Crystal & Space group & Method & Remark & Mean electron effective mass [electron masses] \\
\hline
ZnSiSe3 & R-3 & HSE06 hybrid DFT & - & 0.15 \\
AuNaRbSb & Ama2 & r2SCAN+D4 & doubtful & 0.51 \\
RhLaLi$_2$O$_4$ & P2/m & r2SCAN meta-GGA & doubtful & 2.32 \\
NaHgInBr6 & P312 & TASK & - & 0.62 \\